crystal; space group; method; result
Sr2SnBiP; P2_1/m; r2SCAN+rVV10; "elastic tensor component C11 50.3 GPa; elastic tensor component C12 18.2 GPa; elastic tensor component C13 25.7 GPa; elastic tensor component C22 69.6 GPa; elastic tensor component C23 27.9 GPa; elastic tensor component C33 51.1 GPa"
C14H8Mn2N12W; P-1; r2SCAN+rVV10; "elastic tensor component C24 3.8 GPa; elastic tensor component C25 1.0 GPa; elastic tensor component C26 1.6 GPa; elastic tensor component C34 -5.0 GPa; elastic tensor component C35 -7.0 GPa; elastic tensor component C36 3.9 GPa"